DFT results

formula  space group  method  shear modulus μ [GPa]  E-modulus [GPa]
InZn  P63/mmc  r²SCAN+rVV10  22  58
Cu2BeSiS4  I-4  r2SCAN meta-GGA  48  122